Simulation summary

Calculations on C12H18NiO4 (space group P-1, no. 2) with r²SCAN+rVV10 yield a Pugh ratio (K/G) of 1.92, a longitudinal acoustic velocity of 3.70 km/s, a transverse speed of sound of 2.05 km/s, a mean acoustic wave velocity of 2.29 km/s, a T_Debye of 336 K and a κL,min of 1.1 W/m-K.